First-principles data

According to SevenNet-l3i5 (machine-learned potential), Ag₅SbO₄Se in P4/nmm has an E_f of -0.44 eV atom⁻¹.
According to r²SCAN, CuAl₂AsSe₂ in I-4m2 has an E_f of -0.70 eV atom⁻¹.